ωB97M-V//ωB97X-D3(BJ) gives the gas-phase protolysis TaBr5 + CH3OH → Ta(CH3O)Br4 + HBr a quantum tunnelling correction factor at 100 °C from the Eckart model for the highest transition state of 1, a quantum tunnelling correction factor at 200 °C from the Eckart model for the highest transition state of 1, a quantum tunnelling correction factor at 300 °C from the Eckart model for the highest transition state of 1 and a quantum tunnelling correction factor at 400 °C from the Eckart model for the highest transition state of 1.
ωB97M-V//ωB97X-D3(BJ) gives the gas-phase reaction WF6 + HCl → WClF5 + HF a quantum tunnelling correction factor at 100 °C from the Eckart model for the highest transition state of 1.2, a quantum tunnelling correction factor at 200 °C from the Eckart model for the highest transition state of 1.1, a quantum tunnelling correction factor at 300 °C from the Eckart model for the highest transition state of 1.1 and a quantum tunnelling correction factor at 400 °C from the Eckart model for the highest transition state of 1.1.
ωB97M-V//ωB97X-D3(BJ) predicts that the gas-phase reaction HfCp2Cl2 + Si(OH)(NH2)3 → Hf(OSi(NH2)3)Cp2Cl + HCl (second reactant: a molecular model of a silanol on nitride; surface modeled: silicon nitride) has a quantum tunnelling correction factor at 100 °C from the Eckart model for the highest transition state of 1, a quantum tunnelling correction factor at 200 °C from the Eckart model for the highest transition state of 1, a quantum tunnelling correction factor at 300 °C from the Eckart model for the highest transition state of 1 and a quantum tunnelling correction factor at 400 °C from the Eckart model for the highest transition state of 1.
ωB97M-V//ωB97X-D3(BJ) gives the gas-phase oxidative addition RhCl(CO) + HI → RhHClI(CO) a singlet-path transmission coefficient κ (Eckart tunneling, highest TS, 100 °C) of 1, a singlet-path transmission coefficient κ (Eckart tunneling, highest TS, 200 °C) of 1, a singlet-path transmission coefficient κ (Eckart tunneling, highest TS, 300 °C) of 1 and a singlet-path transmission coefficient κ (Eckart tunneling, highest TS, 400 °C) of 1.
ωB97M-V//ωB97X-D3(BJ) gives the homogeneous gas reaction SiF4 + SiCl2 → SiCl2FSiF3 (bond insertion) a quantum tunnelling correction factor at 100 °C from the Eckart model for the highest transition state of 1, a quantum tunnelling correction factor at 200 °C from the Eckart model for the highest transition state of 1, a quantum tunnelling correction factor at 300 °C from the Eckart model for the highest transition state of 1 and a quantum tunnelling correction factor at 400 °C from the Eckart model for the highest transition state of 1.
ωB97M-V//ωB97X-D3(BJ) gives the gas-phase abstraction reaction of Ga(C2H5)3 with OH to give Ga(C2H4)(C2H5)2 and H2O a quantum tunnelling correction factor at 100 °C from the Eckart model for the highest transition state of 1, a quantum tunnelling correction factor at 200 °C from the Eckart model for the highest transition state of 1, a quantum tunnelling correction factor at 300 °C from the Eckart model for the highest transition state of 1 and a quantum tunnelling correction factor at 400 °C from the Eckart model for the highest transition state of 1.
ωB97M-V//ωB97X-D3(BJ) gives the gas-phase reaction MoOCl4 + SiCl(OSiH3)3 → Mo(OSi(OSiH3)3)Cl5 (second reactant: a molecular model of a chloride; surface modeled: silica) a quantum tunnelling correction factor at 100 °C from the Eckart model for the highest transition state of 1, a quantum tunnelling correction factor at 200 °C from the Eckart model for the highest transition state of 1, a quantum tunnelling correction factor at 300 °C from the Eckart model for the highest transition state of 1 and a quantum tunnelling correction factor at 400 °C from the Eckart model for the highest transition state of 1.
ωB97M-V//ωB97X-D3(BJ) gives the gas-phase reaction Si(CH3)2(N(CH3)2)2 + SiCl(OSiH3)3 → SiCl(CH3)2(N(CH3)2) + Si(OSiH3)3(N(CH3)2) (second reactant: a molecular model of a chloride; surface modeled: silica) a quantum tunnelling correction factor at 100 °C from the Eckart model for the highest transition state of 1, a quantum tunnelling correction factor at 200 °C from the Eckart model for the highest transition state of 1, a quantum tunnelling correction factor at 300 °C from the Eckart model for the highest transition state of 1 and a quantum tunnelling correction factor at 400 °C from the Eckart model for the highest transition state of 1.
ωB97M-V//ωB97X-D3(BJ) predicts that the gas-phase reaction MoO2Br2 + B(OH)(OSiH3)2 → MoO(OB(OSiH3)2)(OH)Br2 (second reactant: a molecular model of boron's hydroxyl; surface modeled: silica) has a quantum tunnelling correction factor at 100 °C from the Eckart model for the highest transition state of 2.2, a quantum tunnelling correction factor at 200 °C from the Eckart model for the highest transition state of 1.6, a quantum tunnelling correction factor at 300 °C from the Eckart model for the highest transition state of 1.4 and a quantum tunnelling correction factor at 400 °C from the Eckart model for the highest transition state of 1.3.
ωB97M-V//ωB97X-D3(BJ) predicts that the gas-phase ligand exchange BBr3 + AlCl3 → BBr2Cl + AlBrCl2 has a quantum tunnelling correction factor at 100 °C from the Eckart model for the highest transition state of 1, a quantum tunnelling correction factor at 200 °C from the Eckart model for the highest transition state of 1, a quantum tunnelling correction factor at 300 °C from the Eckart model for the highest transition state of 1 and a quantum tunnelling correction factor at 400 °C from the Eckart model for the highest transition state of 1.
ωB97M-V//ωB97X-D3(BJ) predicts that the gas-phase reaction MoO2Br2 + Si(OH)(OSiH3)3 → MoO2(OH)Br + SiBr(OSiH3)3 (second reactant: a molecular model of a lone silanol; surface modeled: silica) has a quantum tunnelling correction factor at 100 °C from the Eckart model for the highest transition state of 1, a quantum tunnelling correction factor at 200 °C from the Eckart model for the highest transition state of 1, a quantum tunnelling correction factor at 300 °C from the Eckart model for the highest transition state of 1 and a quantum tunnelling correction factor at 400 °C from the Eckart model for the highest transition state of 1.
ωB97M-V//ωB97X-D3(BJ) gives the vapor-phase ligand metathesis of SiHCl3 with AlCl3 giving SiCl4 and AlHCl2 a quantum tunnelling correction factor at 100 °C from the Eckart model for the highest transition state of 1, a quantum tunnelling correction factor at 200 °C from the Eckart model for the highest transition state of 1, a quantum tunnelling correction factor at 300 °C from the Eckart model for the highest transition state of 1 and a quantum tunnelling correction factor at 400 °C from the Eckart model for the highest transition state of 1.
ωB97M-V//ωB97X-D3(BJ) gives the gas-phase reaction SiCl3(CH2CH2CH3) + Si(NH2)3 → SiCl2(CH2CH2CH3) + SiCl(NH2)3 (second reactant: a molecular model of a K centre, which is a threefold Si with an unpaired electron; surface modeled: silicon nitride) a quantum tunnelling correction factor at 100 °C from the Eckart model for the highest transition state of 1, a quantum tunnelling correction factor at 200 °C from the Eckart model for the highest transition state of 1, a quantum tunnelling correction factor at 300 °C from the Eckart model for the highest transition state of 1 and a quantum tunnelling correction factor at 400 °C from the Eckart model for the highest transition state of 1.
ωB97M-V//ωB97X-D3(BJ) gives the gas-phase protolysis Rh(C2H4)2Cp + HCOOH → Rh(C2H4)2(HCOO) + CpH a quantum tunnelling correction factor at 100 °C from the Eckart model for the highest transition state of 5, a quantum tunnelling correction factor at 200 °C from the Eckart model for the highest transition state of 2.6, a quantum tunnelling correction factor at 300 °C from the Eckart model for the highest transition state of 1.9 and a quantum tunnelling correction factor at 400 °C from the Eckart model for the highest transition state of 1.6.
ωB97M-V//ωB97X-D3(BJ) predicts that the gas-phase reaction SiCl(CH3)3 + cyclo[OSiH2OSiH2] → Si(CH3)3(OSiH2OSiH2Cl) (second reactant: a molecular model of a siloxane ring of two Si; surface modeled: silica) has a quantum tunnelling correction factor at 100 °C from the Eckart model for the highest transition state of 1, a quantum tunnelling correction factor at 200 °C from the Eckart model for the highest transition state of 1, a quantum tunnelling correction factor at 300 °C from the Eckart model for the highest transition state of 1 and a quantum tunnelling correction factor at 400 °C from the Eckart model for the highest transition state of 1.
ωB97M-V//ωB97X-D3(BJ) gives the gas-phase oxidative addition RhCl(CO)2 + H2 → RhH2Cl(CO)2 a quantum tunnelling correction factor at 100 °C from the Eckart model for the highest transition state of 1, a quantum tunnelling correction factor at 200 °C from the Eckart model for the highest transition state of 1, a quantum tunnelling correction factor at 300 °C from the Eckart model for the highest transition state of 1 and a quantum tunnelling correction factor at 400 °C from the Eckart model for the highest transition state of 1.
ωB97M-V//ωB97X-D3(BJ) predicts that the vapor-phase ligand metathesis of SiH2Cl2 with AlCl3 giving SiHCl3 and AlHCl2 has a quantum tunnelling correction factor at 100 °C from the Eckart model for the highest transition state of 1, a quantum tunnelling correction factor at 200 °C from the Eckart model for the highest transition state of 1, a quantum tunnelling correction factor at 300 °C from the Eckart model for the highest transition state of 1 and a quantum tunnelling correction factor at 400 °C from the Eckart model for the highest transition state of 1.
ωB97M-V//ωB97X-D3(BJ) gives the vapor-phase ligand metathesis of ZrCl4 with SiH2I2 giving ZrCl3I and SiH2ClI a quantum tunnelling correction factor at 100 °C from the Eckart model for the highest transition state of 1, a quantum tunnelling correction factor at 200 °C from the Eckart model for the highest transition state of 1, a quantum tunnelling correction factor at 300 °C from the Eckart model for the highest transition state of 1 and a quantum tunnelling correction factor at 400 °C from the Eckart model for the highest transition state of 1.
ωB97M-V//ωB97X-D3(BJ) predicts that gas-phase silyl group transfer between WCl5 and SiH2Cl2 producing W(SiHCl2)Cl4 and HCl has a quantum tunnelling correction factor at 100 °C from the Eckart model for the highest transition state of 1.7, a quantum tunnelling correction factor at 200 °C from the Eckart model for the highest transition state of 1.4, a quantum tunnelling correction factor at 300 °C from the Eckart model for the highest transition state of 1.3 and a quantum tunnelling correction factor at 400 °C from the Eckart model for the highest transition state of 1.2.
ωB97M-V//ωB97X-D3(BJ) predicts that the gas-phase ligand exchange SiCl4 + SiH2Cl2 → SiHCl3 + SiHCl3 has a quantum tunnelling correction factor at 100 °C from the Eckart model for the highest transition state of 1, a quantum tunnelling correction factor at 200 °C from the Eckart model for the highest transition state of 1, a quantum tunnelling correction factor at 300 °C from the Eckart model for the highest transition state of 1 and a quantum tunnelling correction factor at 400 °C from the Eckart model for the highest transition state of 1.
ωB97M-V//ωB97X-D3(BJ) predicts that the homogeneous gas reaction MoOCl4 + HCl → Mo(OH)Cl5 (addition route) has a quantum tunnelling correction factor at 100 °C from the Eckart model for the highest transition state of 2.6, a quantum tunnelling correction factor at 200 °C from the Eckart model for the highest transition state of 1.8, a quantum tunnelling correction factor at 300 °C from the Eckart model for the highest transition state of 1.5 and a quantum tunnelling correction factor at 400 °C from the Eckart model for the highest transition state of 1.3.
ωB97M-V//ωB97X-D3(BJ) gives the gas-phase abstraction SiCl4 + H → SiCl3 + HCl a quantum tunnelling correction factor at 100 °C from the Eckart model for the highest transition state of 1.3, a quantum tunnelling correction factor at 200 °C from the Eckart model for the highest transition state of 1.2, a quantum tunnelling correction factor at 300 °C from the Eckart model for the highest transition state of 1.1 and a quantum tunnelling correction factor at 400 °C from the Eckart model for the highest transition state of 1.1.
ωB97M-V//ωB97X-D3(BJ) gives the abstraction reaction Ti(CH3)Cl3 + H → Ti(CH3)Cl2 + HCl in the gas phase a quantum tunnelling correction factor at 100 °C from the Eckart model for the highest transition state of 1.1, a quantum tunnelling correction factor at 200 °C from the Eckart model for the highest transition state of 1, a quantum tunnelling correction factor at 300 °C from the Eckart model for the highest transition state of 1 and a quantum tunnelling correction factor at 400 °C from the Eckart model for the highest transition state of 1.
ωB97M-V//ωB97X-D3(BJ) gives the gas-phase abstraction BBr3 + SiCl3 → BBr2 + SiBrCl3 a quantum tunnelling correction factor at 100 °C from the Eckart model for the highest transition state of 1, a quantum tunnelling correction factor at 200 °C from the Eckart model for the highest transition state of 1, a quantum tunnelling correction factor at 300 °C from the Eckart model for the highest transition state of 1 and a quantum tunnelling correction factor at 400 °C from the Eckart model for the highest transition state of 1.
ωB97M-V//ωB97X-D3(BJ) gives the gas-phase reaction GeH4 + N2H4 → GeH3NHNH2 + H2 a quantum tunnelling correction factor at 100 °C from the Eckart model for the highest transition state of 4.9, a quantum tunnelling correction factor at 200 °C from the Eckart model for the highest transition state of 2.4, a quantum tunnelling correction factor at 300 °C from the Eckart model for the highest transition state of 1.8 and a quantum tunnelling correction factor at 400 °C from the Eckart model for the highest transition state of 1.5.
ωB97M-V//ωB97X-D3(BJ) gives Al(CH3)2Cl + SiH3N(CH3)2 → Al(N(CH3)2)(CH3)Cl + SiH3CH3 (ligand exchange, gas phase) a quantum tunnelling correction factor at 100 °C from the Eckart model for the highest transition state of 1.1, a quantum tunnelling correction factor at 200 °C from the Eckart model for the highest transition state of 1, a quantum tunnelling correction factor at 300 °C from the Eckart model for the highest transition state of 1 and a quantum tunnelling correction factor at 400 °C from the Eckart model for the highest transition state of 1.
ωB97M-V//ωB97X-D3(BJ) predicts that the vapor-phase ligand metathesis of MoO2Br2 with SiH(CH3)3 giving MoH(O)2Br and SiBr(CH3)3 has a quantum tunnelling correction factor at 100 °C from the Eckart model for the highest transition state of 1, a quantum tunnelling correction factor at 200 °C from the Eckart model for the highest transition state of 1, a quantum tunnelling correction factor at 300 °C from the Eckart model for the highest transition state of 1 and a quantum tunnelling correction factor at 400 °C from the Eckart model for the highest transition state of 1.
ωB97M-V//ωB97X-D3(BJ) gives the gas-phase reaction HfCpCl3 + cyclo[NHSiH2NHSiH2] → Hf(NHSiH2NHSiH2Cl)CpCl2 (second reactant: a molecular model of a silazane ring of two Si; surface modeled: silicon nitride) a quantum tunnelling correction factor at 100 °C from the Eckart model for the highest transition state of 1, a quantum tunnelling correction factor at 200 °C from the Eckart model for the highest transition state of 1, a quantum tunnelling correction factor at 300 °C from the Eckart model for the highest transition state of 1 and a quantum tunnelling correction factor at 400 °C from the Eckart model for the highest transition state of 1.
ωB97M-V//ωB97X-D3(BJ) gives gas-phase silyl group transfer between SiF4 and SiH4 producing SiH3SiF3 and HF a quantum tunnelling correction factor at 100 °C from the Eckart model for the highest transition state of 2.4, a quantum tunnelling correction factor at 200 °C from the Eckart model for the highest transition state of 1.7, a quantum tunnelling correction factor at 300 °C from the Eckart model for the highest transition state of 1.4 and a quantum tunnelling correction factor at 400 °C from the Eckart model for the highest transition state of 1.3.
ωB97M-V//ωB97X-D3(BJ) predicts that the gas-phase reaction HF + cyclo[OSiH2OSiH2] → HOSiH2OSiH2F (second reactant: a molecular model of a siloxane ring of two Si; surface modeled: silica) has a quantum tunnelling correction factor at 100 °C from the Eckart model for the highest transition state of 1.5, a quantum tunnelling correction factor at 200 °C from the Eckart model for the highest transition state of 1.3, a quantum tunnelling correction factor at 300 °C from the Eckart model for the highest transition state of 1.2 and a quantum tunnelling correction factor at 400 °C from the Eckart model for the highest transition state of 1.1.
ωB97M-V//ωB97X-D3(BJ) gives the gas-phase abstraction Si(CH3)3(N(CH3)2) + H → Si(CH3)3(N(CH2)(CH3)) + H2 a quantum tunnelling correction factor at 100 °C from the Eckart model for the highest transition state of 2.1, a quantum tunnelling correction factor at 200 °C from the Eckart model for the highest transition state of 1.6, a quantum tunnelling correction factor at 300 °C from the Eckart model for the highest transition state of 1.4 and a quantum tunnelling correction factor at 400 °C from the Eckart model for the highest transition state of 1.3.
ωB97M-V//ωB97X-D3(BJ) gives the gas-phase reaction C6H5NH2 + cyclo[NHSiH2NHSiH2] → C6H5NHSiH2NHSiH2NH2 (second reactant: a molecular model of a silazane ring of two Si; surface modeled: silicon nitride) a quantum tunnelling correction factor at 100 °C from the Eckart model for the highest transition state of 2.1, a quantum tunnelling correction factor at 200 °C from the Eckart model for the highest transition state of 1.6, a quantum tunnelling correction factor at 300 °C from the Eckart model for the highest transition state of 1.4 and a quantum tunnelling correction factor at 400 °C from the Eckart model for the highest transition state of 1.2.